Computed values

Q: What does r²SCAN give for Ba3WO6 (Fm-3m)?
A: The total magnetic moment per atom is 0.0 μB/atom.

Q: What does r²SCAN give for V2OsSi2 (P4/mbm)?
A: The total magnetic moment per atom is 0.0 μB/atom.